Si(100)-(2×1) surface with all dimers doubly occupied by F (one per dimer atom), one impact of a neutral 75 eV Ar atom, incident along the normal, aimed at a point 0.1 Å from the middle of the widest gap between the top atoms, on a line that passes 1.89 Å from Si 1.2 Å below the top and 0.15 Å from Si 2.5 Å below the top, slab at 0 K, at the moment of the greatest force on the projectile / RPBE on r²SCAN geometries (remark: not checked against measurements; one trajectory, not a mean) / potential energy (relative to the slab at rest and the projectile far away): 35.60 eV